First-principles data

| compound | case | theory | remark | energy of the pair of substitutional Ni and a vacancy on Rh sites above the most stable state of Ni there [eV] |
|---|---|---|---|---|
| Ni migration along the Ti-terminated Rh(111)/TiN(111) coincidence interface | surface cell ratio 16:13, misorientation 13.9°, ε1 = -0.4% and ε2 = -0.4% in TiN | GGA-PBEsol | the same calculation in r2SCAN missed its lab check; an idealized interface; metastable, as the host can rebuild around the defect | 1.60 |